DFT results

We ran scalar-relativistic ωB97M-V on the germanium–bismuth neutral-atom pair in isolation (collision: head-on, energy: CM frame, electronic state: lowest found) (remark: not checked against measurements; lacks spin-orbit coupling, which matters here) and found that its minimum internuclear distance at a collision energy of 1 eV is 1.941 Å, its minimum internuclear distance at a collision energy of 3 eV is 1.852 Å, its minimum internuclear distance at a collision energy of 10 eV is 1.673 Å, its minimum internuclear distance at a collision energy of 30 eV is 1.449 Å and its minimum internuclear distance at a collision energy of 100 eV is 1.177 Å. When single Sr atom on freestanding 1T-SnS<sub>2</sub> monolayer with two S vacancies at nearest sites on opposite faces is calculated with r²SCAN+rVV10 (remark: this method missed its lab check; may not be converged), the transition-state energy relative to the isolated atom, for passage through the sheet is -2.70 eV, the ΔE<sub>TS</sub> for passing through the sheet (ref. bulk Sr) is -0.73 eV and the transition-state energy for passing through the sheet, relative to an adatom on the pristine sheet is 1.29 eV. We ran RPBE//rev-vdW-DF2 on the reaction 5/2 [Al(N(CH3)2)3]2(g) + TaBr5(g) → Ta(s) + 5 Al(N(CH3)2)2Br(g) + 5 CH3NCH2(g) + 5/2 H2(g) (remark: this method missed its lab check, putting depositions too far uphill) and found that its reaction energy (electronic) is 6.15 eV, its Gibbs free energy of reaction at 200 °C and 1 bar partial pressure of each gas is -2.33 eV, its Gibbs free energy of reaction at 300 °C and 1 bar partial pressure of each gas is -3.88 eV and its Gibbs free energy of reaction at 400 °C and 1 bar partial pressure of each gas is -5.43 eV. We ran ωB97M-V//ωB97X-D3(BJ) on the product complex of the gas-phase ligand exchange Ir(acac)(CO)2 + AlI3 → IrI(CO)2 + Al(acac)I2 (singlet; acac: acetylacetonate) (remark: not checked against measurements) and found that its ΔH_298 with respect to the isolated reactants is -199.0 kJ/mol.